DFT results

An In atom (bonded to 5 O; 3.16 Å from the defect) at an O vacancy holding two H (charge +2; as one H on metal and a hydroxyl; the missing O was bonded to 3 In and 1 Ga; nearest metals Ga at 1.9 Å, In at 2.3 Å, In at 2.4 Å, In at 2.6 Å and In at 3.5 Å) in InGaZnO$_4$ (amorphous, low density, 5.53 g/cm³) was studied in LAK on r2SCAN geometries (remark: such values missed their lab check, which had only other elements; a learned potential made the glass; includes a lasting rearrangement of the glass), where its ¹¹⁵In quadrupolar coupling constant C_Q equals 360 MHz.